DFT results

Compound  Symmetry  Functional  Remark  Energy of mixing from MgHfN2 and CdHfN2 in the P3m1 structure [meV/atom]
Mg2CdHf3N6  P31m  LDA (VWN)  doubtful: it includes the strain energy of another functional's geometry  -5.144